DFT results

* a free-standing (111) film of 3 cation layers cut from polar orthorhombic (Pca21) ZrO2, polar axis c, bare: one-shot HSE06 on r²SCAN+rVV10 orbitals and geometries (remark: this method missed its lab check; the k-mesh can miss a band edge) ionisation energy from the bulk band edge (polarisation's positive face) 7.67 eV, bulk-referenced ionization potential of the negatively polarized surface 8.44 eV
* a free-standing (100) film of 6 cation layers cut from monoclinic (P21/c) HfO2, with 1 H2O taken up on each face per 27 Å² cell: HSE06 on r²SCAN+rVV10 geometries (remark: this method missed its lab check; sensitive to the arrangement of H; the k-mesh can miss a band edge) ionisation energy I from bulk E<sub>v</sub> (mean of top and bottom faces) 7.70 eV
* freestanding (112)-oriented tetragonal Hf<sub>0.5</sub>Zr<sub>0.5</sub>O<sub>2</sub> (P42/nmc) thin film with a thickness of 8 cation layers, indexed on a 3.6 × 3.6 × 5.2 Å cell, Hf and Zr in alternate planes, with 3 × (O added as a peroxide) on each face per 37 Å² cell: one-shot HSE06 on r²SCAN+rVV10 orbitals and geometries (remark: this method missed its lab check; it may have no barrier to the lower form; only metastable; the k-mesh can miss a band edge) bulk-referenced ionization potential on the side with the higher vacuum level 9.57 eV, E<sub>vac</sub> − E<sub>VBM</sub>(bulk) on the side with the lower vacuum level 9.32 eV